Simulation summary

compound; space group; functional; Fermi-level density of states [per eV per atom]
rhombohedral NiCoO3; R-3; r2SCAN+rVV10; 0.362